Within vdW-DF2, monazite-type SrSeO4 is found to have a formation energy of -1.8 eV atom⁻¹. Measurements on it find a formation enthalpy of -1143 kJ/mol (298 K).

alpha-BeCl2 [Ibam] was studied in r2SCAN+rVV10, where its cohesive energy (Ec) equals 3.86 eV atom⁻¹. When BeCl2 (phase not stated) is measured, the cohesive energy is 258.9 kcal/mol.

Within PBE0, C14 HfAl2 [P63/mmc] is found to have a formation energy of -0.5 eV atom⁻¹.

C14 TiCr2 [P63/mmc] was studied in BEEF-vdW, where its formation energy equals -0.1 eV atom⁻¹.